Simulation summary

Crystal  Space group  System  Method  Result
ZnAlSbTe  #160  -  r²SCAN+rVV10  volume 29.0 Å³ per atom
BaAgO$_{2}$  #123  element: O, hole: whole  r²SCAN, with a whole hole  first inflection of the O K edge with a whole hole 527.6 eV; first peak of the O K edge with a whole hole 529.2 eV; cross-section at the first peak of the O K edge with a whole hole 0.356 Mb; tallest peak of the O K edge with a whole hole 535.9 eV
GaGeTe  #166  temperature: 300  Boltzmann equation in the hybrid HSE06+D3  mean lattice thermal conductivity at 300 K by the Boltzmann equation in HSE06 13.86 W/(m K); lattice thermal conductivity in its worst direction at 300 K by the Boltzmann equation in HSE06 3.424 W/(m K); ratio of the best direction's lattice thermal conductivity to the worst's at 300 K by the Boltzmann equation in HSE06 5.57; mean width of the phonons, as a share of their frequency, at 300 K by the Boltzmann equation in HSE06 0.52 %; share of the lattice thermal conductivity that is tunnelling between modes at 300 K by the Boltzmann equation in HSE06 0.29 %
Tl2Cu2SnS4  Ibam  -  r²SCAN+rVV10  shear modulus 15 GPa; Young's modulus 40 GPa
AcAu$_{3}$  #194  -  r²SCAN  shear modulus 26 GPa; Young's modulus 70 GPa
Sn4TeS3  Pm  -  phonons at Γ and the response to a field (r²SCAN+rVV10)  static permittivity, as AMSET was given it 32.7; polar phonon's effective energy 24 meV
chalcopyrite CuBSe$_{2}$  -  -  r²SCAN+rVV10  density 5.76 g/cm³; energy above competing phases 33 meV/atom; cohesive energy 4.14 eV/atom
V3B4  Immm  (112) surface  r²SCAN  surface energy 3.05 J/m²
PtInGe(100) slab  #129  -  r²SCAN+rVV10  surface energy 1.16 J/m²
MgZn$_{3}$Te$_{4}$  #121  carriers: holes  a model fitted to full electron-phonon transport (PBEsol, on bands fitted to HSE06's, with spin-orbit coupling)  best power factor with holes, as a mean over directions, by a model fitted to full matrix elements 11 μW/(cm K²)
InSnBi  #62  -  PBEsol  formation energy 0.04 eV per atom
InTeCl  #14  -  r²SCAN+rVV10  bulk modulus 18 GPa